hydroxylated α-cristobalite SiO₂(101) (single silanols, 4.9 OH/nm²), band of the Si-Cl stretch of Cl bonded to Si (one mode per cell) at the reacting site after the step O-H* + SiMe3Cl → O-SiMe2Cl* + CH4, 1.6 nm² cell | r2SCAN+rVV10 (remark: such values missed their lab check in r2SCAN+rVV10; the product may have lower forms; less sure, as it couples to atoms that were held) | harmonic frequency: 461 cm^-1 | harmonic frequency of the deuterated isotopologue (D replacing H): 444 cm^-1